First-principles data

r²SCAN+rVV10 run on polar orthorhombic (Pca21) ZrO2 with In on 12.5% of the cation sites and Nb on 12.5% of the cation sites, stress-free, one quasi-random Zr24In4Nb4O64 cell (remark: not checked against measurements) finished: ⟨ε∞⟩ = 5.18